First-principles data

According to rev-vdW-DF2, MoOCl$_2$(ads) on Mo(321) (remark: some starts fell apart, so it may be short-lived) has a change in zero-point vibrational energy (ZPVE) upon adsorption of 0.03 eV, a net atoms-in-molecules (AIM) charge of the adsorbate of -1.69 e, a work function change upon adsorption at one adsorbate per 1.11 nm² of 0.14 eV and a top harmonic vibrational frequency of the adsorbed species of 469 1/cm.